Simulation summary

[r2SCAN] orthorhombic AlIn₄AsSb₄ in Imm2, (100) surface plane, 9.0-Å-thick slab: electron affinity = 3.90 eV